First-principles data

Compound & Symmetry & Theory & net magnetic moment μ [μB per atom] \\
\hline
ZrTe$_{2}$I$_{2}$ & Cm, no. 8 & r²SCAN+D4 & 0.00 \\